## trigonal Sr2SbNbTe6 [P-3m1]
DFT-PBEsol results
lattice constant a: 7.380 Å
length of lattice vector c: 7.163 Å
density: 5.679 g/cm³
average nearest-neighbor distance ⟨d_NN⟩: 2.959 Å